Simulation summary

As measured, TiGe (orthorhombic, Pmm2) has a density of 5.86 g/cm³. At the DFT-PBEsol level, TiGe in P-3m1 shows a mass density of 5.924 g cm⁻³, a mean NN distance of 2.747 Å, a lattice parameter along the a axis of 2.991 Å, a c lattice constant of 8.719 Å and a Ge-site bond length averaged over the 12 nearest neighbours of 2.894 Å.